Calculations on an O atom (bonded to 2 In and 1 Ga; 3.95 Å from the defect) at an O vacancy holding one H (charge +1; as H on metal; the missing O was bonded to 2 In and 1 Ga; nearest metals In at 1.8 Å, In at 2.0 Å, Ga at 2.8 Å, In at 3.6 Å and Ga at 3.7 Å) in amorphous In-Ga-O with In:Ga = 1:1 with DFT (r2SCAN) (remark: such values missed their lab check; a learned potential made the glass; includes a lasting rearrangement of the glass) yield a ¹⁷O quadrupole coupling C_Q (eQV_zz/h) of 5.77 MHz and an EFG tensor asymmetry of 0.27.

Calculations on the gas-phase electron-impact dissociative ionization e + MoCl2(CO)2 → MoCl(CO)2⁺ + Cl + 2e with CCSD(T)//ωB97X-D3(BJ) (remark: not checked against measurements; a ground state's spin is unsure) yield an E_th (thermochemical, 0 K) of 11.88 eV.

With PBEsol on HSE06 geometries, we obtain for a Ru-on-Zn substitution in zinc oxide (ZnO) (charge +3, spin 1/2, about Cs symmetry, nucleus: Zn with 3 O at 1.89 to 1.96 Å, 3.12 Å from the atom with the most spin) a quadrupole coupling constant of ⁶⁷Zn of 53.1 MHz and a Voronoi spin population of the atom of 0.013 electrons.

With ωB97M-V//PBE0-D3(BJ), we obtain for the gas-phase reaction CH3N(CH3)CHCH2 → CH3N(CH2)CHCH2 + H (remark: not checked against measurements) an enthalpy change for the reaction at 298 K of 376.3 kJ mol⁻¹.

With harmonic transition-state theory on r²SCAN+rVV10//rev-vdW-DF2, we obtain for the dehydrogenation of HCOOH* to HCOO* by adsorbed N,N'-dimethylacetamidinate to form the adsorbed amidine on Ru(10-11) (HMe-amd: N,N'-dimethylacetamidine, Me-amd: N,N'-dimethylacetamidinate) (remark: the same calculation in rev-vdW-DF2 missed its lab check on barriers) a log10 of the forward rate coefficient in s⁻¹ per surface site at 200 °C, for unit coverages of the reactants of 6.7, a log10 of the forward rate coefficient in s⁻¹ per surface site at 300 °C, for unit coverages of the reactants of 7.8, a log10 of the forward rate coefficient in s⁻¹ per surface site at 400 °C, for unit coverages of the reactants of 8.5 and a log10 of the backward rate constant in site⁻¹ s⁻¹ at 300 °C and unit coverages of 3.1.

With HSE06-D3(BJ)//r²SCAN+rVV10 with a ωB97M-V cluster correction, we obtain for the etch step (*Si)SiCl3 + HCl(g) → *SiH + SiCl4(g) (HCl breaking the last Si-Si back bond; once the site has reacted with 2 Cl2) on Si0.5Ge0.5(100)-(2×1), with one Cl on each dimer atom (1.22 nm² cell) (remark: r2SCAN+rVV10 missed its lab check on barriers; a barrierless path may exist; a higher saddle may lie on the way; includes the strain of a crowded layer; one random arrangement of the alloy; other bonds change too; the saddle covers only a later part of the step; the saddle covers only part of the step) a reverse activation energy from the adsorbed products of 3.07 eV.

With harmonic transition-state theory on optB88-vdW//rev-vdW-DF2, we obtain for the reaction cyclo[C(CH2CH3)CHCH(O)CHCHCH]* → PhEt* + O* on Mo(111) (PhEt: ethylbenzene) (remark: the same calculation in rev-vdW-DF2 missed its lab check on barriers) a base-10 logarithm of the forward reaction rate constant in s⁻¹ at 200 °C of 11.0, a base-10 logarithm of the forward reaction rate constant in s⁻¹ at 300 °C of 11.4, a base-10 logarithm of the forward reaction rate constant in s⁻¹ at 400 °C of 11.7 and a log10 of the backward rate constant in site⁻¹ s⁻¹ at 300 °C and unit coverages of 0.6.

With RPBE//rev-vdW-DF2, we obtain for SiH3CH3 on the mixed silicon/titanium-terminated Ti5Si3 (0001) surface (remark: the same calculation in rev-vdW-DF2 missed its lab check; its magnetic state may differ from rev-vdW-DF2's; the program warned about an electronic state) an adsorption energy, with more negative values meaning stronger binding of -1.66 eV and a ΔE_f (vs. CH4(g), SiH4(g), H2(g)) of -1.34 eV.

Calculations on the (111) surface of rhodium silicide (Rh2Si) (Pnma, orthorhombic) (outer planes as cut: Rh/Rh/Rh/Rh at depths of 0.0/0.2/0.3/0.5 Å, axes: 5.5 × 3.9 × 7.4 Å) with RPBE//rev-vdW-DF2 (remark: not checked against measurements) yield a work function φ of 4.4 eV.

Calculations on the etch step (*O)2TiF2 + HF(g) + H2O(g) → (*O)TiF3 + *OH + H2O(g) (HF breaking the Ti-O back bond, with H2O as the proton's relay; once the site has reacted with 1 HF; Ti in place of the reacting Si atom; the site also has a dative bond to *OH) on α-cristobalite SiO2(101) with 4.9 single silanols per nm² (1.63 nm² cell) with transition-state theory on HSE06-D3(BJ)//r²SCAN+rVV10 (remark: r2SCAN+rVV10 missed its lab check on barriers; the products lie above the transition state) yield a log10 of the forward rate constant (s⁻¹) at 25 °C, starting from the adsorbed reactant of 2.0, a log10 of the forward rate constant (s⁻¹) at 250 °C, starting from the adsorbed reactant of 7.1 and a log10 of the forward rate constant (s⁻¹) at 600 °C, starting from the adsorbed reactant of 9.8.

With optB88-vdW//r²SCAN+rVV10, we obtain for the reaction [C4H10O3P]H* + Hf(NEtMe)4 → [C4H10O3P]Hf(NEtMe)3* + HNEtMe (Hf(NEtMe)4 = tetrakis(ethylmethylamido)hafnium) at a full inhibitor layer of butylphosphonic acid (bound by BuPO3H2 + OH* → PC4H10O3* + H2O; 3.3 per nm²) on amorphous HfO2 surface with an OH density of 6.7 nm⁻² (1.19 nm² supercell) (remark: not checked against measurements; from a constrained structure, not a true saddle; one patch of a glass that a learned potential made) a transition-state energy relative to the separated reactants of -0.59 eV and a ΔE‡ (from the adsorbed state) of 0.51 eV.

With HSE06-D3(BJ)//r²SCAN+rVV10, we obtain for the ligand transfer F* + Si(CH3)3(NMe2) → NMe2* + SiF(CH3)3, which hands NMe2 to a top In atom (originally bonded to 3 O and 3 F) on fluorinated (111) surface of cubic bixbyite In2O3, 3.4 F atoms/nm² (1.78 nm² surface cell) (remark: not checked against measurements) a binding energy of the reactant on the surface before reaction (negative if bound) of -1.01 eV, an energy of the adsorbed product state with respect to the separated reactants of 0.11 eV and an E_rxn for the most stable form of the surface found, isolated reactants to isolated products of -0.37 eV.